CaPtGa6 in P4/mmm by PBEsol → formation enthalpy -0.48 eV/atom
WPt2SSe5 in P3m1 by r2SCAN+rVV10 → formation enthalpy -0.37 eV/atom
Ti2NbAl5 in Pmm2 by MS-B86bl → formation enthalpy -0.40 eV/atom
Na2YScSe3S in Pm by PBEsol → formation enthalpy -1.69 eV/atom
Sc2NbAlC in P4/mmm by r2SCAN → formation enthalpy -0.57 eV/atom
HfZr2Se6 in P-31m by r2SCAN (remark: doubtful: it includes the strain energy of another functional's geometry) → formation enthalpy -1.57 eV/atom
BaAl2GaSi in I4mm by PET-MAD-S 1.6 (machine-learned potential) → formation enthalpy -0.38 eV/atom
RbMoSO6 in P312 by PBEsol (remark: doubtful) → formation enthalpy -1.53 eV/atom
Al2GaB6 in R-3m by r2SCAN+rVV10 → formation enthalpy 0.11 eV/atom
RbNaMgO2 in C2/c by r2SCAN → formation enthalpy -1.93 eV/atom
Na3BiSe4 in Cmmm by PET-OMAD-S (machine-learned potential) → formation enthalpy -0.60 eV/atom
Cd4ZnS5 in I-4m2 by SevenNet-l3i5 (machine-learned potential) → formation enthalpy -0.67 eV/atom
CuAt in F-43m by LAK → formation enthalpy -0.35 eV/atom
Zr4CoPd in P4/mmm by r2SCAN → formation enthalpy -0.35 eV/atom
In4GeP2S in I-42m by PBEsol → formation enthalpy -0.21 eV/atom
Mg3CdHg2Te6 in C2/m by PBEsol → formation enthalpy -0.36 eV/atom
Si3Sn in Pm-3m by SevenNet-0 (machine-learned potential) → formation enthalpy 0.54 eV/atom
LaYPd2 in Amm2 by SevenNet-0 (machine-learned potential) → formation enthalpy -0.87 eV/atom
Y3AuZn2 in P-3m1 by HSE06 → formation enthalpy -0.57 eV/atom
Sc2ZrGaN in P4/mmm by HSE06 (remark: doubtful: it includes the strain energy of another functional's geometry) → formation enthalpy -1.16 eV/atom
Sr2ZnO3 in Pnma by MACE-MPA-0+D3(BJ) (machine-learned potential) → formation enthalpy -2.53 eV/atom
Ca5MgSSe5 in Cm by WC (remark: doubtful: it includes the strain energy of another functional's geometry) → formation enthalpy -1.93 eV/atom
Pd3AuSn2 in P-3m1 by AM05 → formation enthalpy -0.47 eV/atom
rhombohedral bismuth telluride in R-3m by r2SCAN+D3(BJ) → formation enthalpy -0.27 eV/atom [measured: formation enthalpy -77.4 kJ/mol (298 K)]
ZnPd5Al4 in P4/mmm by r2SCAN+rVV10 → formation enthalpy -0.84 eV/atom
Hf3S4Se2 in P3m1 by rSCAN (remark: doubtful: it includes the strain energy of another functional's geometry) → formation enthalpy -1.74 eV/atom
Pt2AgAu5 in I4/mmm by PBEsol → formation enthalpy 0.01 eV/atom
Pt2GeSi in Fm-3m by PBEsol → formation enthalpy -0.21 eV/atom
Mg2SnSiN4 in I-4 by r2SCAN → formation enthalpy -0.89 eV/atom
SrAgZn2Ga in Imm2 by WC → formation enthalpy -0.27 eV/atom
VS2IBr in P-1 by MACE-MPA-0+D3(BJ) (machine-learned potential) (remark: doubtful: it relaxed to a cell whose proportions differ from the given one's by over 8%) → formation enthalpy -0.79 eV/atom
half-Heusler ScPtSn by PBEsol → formation enthalpy -1.03 eV/atom